{"formula": "bare W(110)", "case": "HfCl4 adsorbed on a full inhibitor layer of pentanenitrile (bound by BuCN → C5H8N* + ½ H2; 2.7 per nm²), less one molecule per cell,, 1.48 nm² cell, gas at 10 Pa", "xc": "transition-state theory on rev-vdW-DF2//r2SCAN+rVV10", "remark": "not checked against measurements; with estimated vibrations", "common logarithm of the fraction of sites occupied by the intact molecule at equilibrium at 250 °C, disregarding reactions": 0.0}